With RPBE, we obtain for adsorbed NH2 on clean TiN(100) (associative (non-dissociative) adsorption at 0.86 nm⁻²) a shortest N-Ti bond length between adsorbate and surface of 1.97 Å.